DFT results

compound, space group, system, theory, lowest optical phonon frequency at Γ (imaginary shown as negative) [cm⁻¹]
Cd3Zn4Te7, Cm, -, Stillinger-Weber (force field), 42.70
C20H20S2, P-1, 2 GPa, r2SCAN+D3(BJ), 62.14